| compound | symmetry | method | intensity reflection coefficient at 450 nm [%] | intensity reflection coefficient at 550 nm [%] | intensity reflection coefficient at 633 nm [%] | intensity reflection coefficient at 650 nm [%] |
|---|---|---|---|---|---|---|
| Co1 Ga5 Y1 | P4/mmm, No. 123 | DFT (r2SCAN) | 61 | 55 | 51 | 52 |
| Na1 Pd3 Sn2 | P6mm, No. 183 | DFT (r2SCAN) | 52 | 54 | 56 | 58 |
| Co5 Sc1 | F-43m, No. 216 | DFT (r2SCAN) | 61 | 59 | 64 | 64 |
| Co1 In1 La3 | Pm-3m, No. 221 | DFT (r2SCAN) | 49 | 51 | 52 | 52 |
| Ba2AuZn3Ga4 | P-4m2 | DFT (r2SCAN) | 52 | 55 | 58 | 60 |
| Ir8 Sc1 Y3 | R3m, No. 160 | DFT (r2SCAN) | 70 | 66 | 68 | 67 |
| beta-Ti6Sn5 | - | DFT (r2SCAN) | 45 | 45 | 49 | 49 |
| Au4 In1 | C2/m, No. 12 | DFT (r2SCAN) | 60 | 73 | 77 | 78 |
| Br12 Rb3 Sn4 | Im-3, No. 204 | r2SCAN+rVV10 | 23 | 21 | 15 | 14 |
| Ba1 La1 Se4 Sr2 | P2/m, No. 10 | r2SCAN+rVV10 | 15 | 11 | 8 | 7 |
| Mg3In7 | C2/m | DFT (r2SCAN) | 89 | 89 | 89 | 89 |
| Pd2Pt5Sn | Pbam | DFT (r2SCAN) | 61 | 66 | 69 | 69 |
| C1 Mn3 P1 | Cmcm, No. 63 | DFT (r2SCAN) | 47 | 51 | 54 | 55 |
| As2 Au2 K1 Li2 | R-3m, No. 166 | DFT (r2SCAN) | 26 | 37 | 39 | 39 |
| Au3 Bi1 Pd4 | I4/mmm, No. 139 | DFT (r2SCAN) | 53 | 59 | 62 | 62 |
| Mo1 Ta1 W2 | Immm, No. 71 | DFT (r2SCAN) | 52 | 54 | 57 | 58 |
| La3 Sb2 Se1 | P-3m1, No. 164 | r2SCAN+rVV10 | 34 | 34 | 34 | 33 |
| ScMgZr2C | P4/mmm | DFT (r2SCAN) | 46 | 49 | 44 | 44 |
| Al3 Y2 Zn2 | Cmcm, No. 63 | DFT (r2SCAN) | 54 | 58 | 59 | 58 |
| F1 P1 Rh1 Sr1 | P4/nmm, No. 129 | DFT (r2SCAN) | 30 | 33 | 26 | 24 |
| Ir1 La4 S3 | Cmmm, No. 65 | r2SCAN+rVV10 | 33 | 22 | 24 | 26 |
| Ge2 La2 Ni1 | C2/m, No. 12 | DFT (r2SCAN) | 43 | 45 | 45 | 46 |
| Cd1 H1 Pd3 | Pm-3m, No. 221 | DFT (r2SCAN) | 57 | 56 | 53 | 53 |
| Ag2CuSbS4 | I-42m | DFT (r2SCAN) | 26 | 20 | 18 | 18 |
| Al3 La1 Si2 | P6/mmm, No. 191 | DFT (r2SCAN) | 66 | 61 | 66 | 66 |
| Ag3 Au2 Ca3 | P-62m, No. 189 | DFT (r2SCAN) | 61 | 70 | 67 | 67 |
| La3 S2 Te1 | P-3m1, No. 164 | r2SCAN+rVV10 | 17 | 15 | 45 | 51 |
| Ag1 Cu3 Se2 | C2/m, No. 12 | DFT (r2SCAN) | 37 | 41 | 41 | 41 |
| Al3 La2 Ni2 | C2/m, No. 12 | DFT (r2SCAN) | 53 | 54 | 53 | 53 |
| Ca2Ag2Ge | C2/m | DFT (r2SCAN) | 52 | 50 | 51 | 51 |
| Ca1 Cu1 Pd1 Y1 | Amm2, No. 38 | DFT (r2SCAN) | 48 | 56 | 57 | 58 |
| Cu1 Hf1 Si1 | P4/nmm, No. 129 | DFT (r2SCAN) | 44 | 45 | 45 | 44 |